* the reaction CH3OH* → CH2OH* + H* on Ru(0001) precovered with 1.3 (Cp) per nm², 1.59 nm² cell: harmonic transition-state theory on r²SCAN+rVV10//rev-vdW-DF2 (remark: the same calculation in rev-vdW-DF2 missed its lab check on clean surfaces' barriers; any barrier to entering the layer is left out) log10 of the reaction probability per collision from the gas (300 °C, if the layer doesn't block it) -2.0
* the reaction CH3CH2OH* → CH3CHOH* + H* on Ir(111) precovered with 1.9 (EtCp) per nm², 1.61 nm² cell: harmonic transition-state theory on rev-vdW-DF2 (remark: this method missed its lab check on clean surfaces' barriers; any barrier to entering the layer is left out) log10 of the reaction probability per collision from the gas (300 °C, if the layer doesn't block it) -2.7
* the reaction HI* → H* + I* on Mo(110) precovered with 2.7 CH2CHCH2 per nm², 1.12 nm² cell: harmonic transition-state theory on rev-vdW-DF2 (remark: this method missed its lab check on clean surfaces' barriers; any barrier to entering the layer is left out) log10 of the reaction probability per collision from the gas (300 °C, if the layer doesn't block it) 0.0